First-principles data

## 2H-SiGe
revPBE results
remark: doubtful: it includes the strain energy of another functional's geometry
energy relative to the Imm2 phase: 22.48 meV atom⁻¹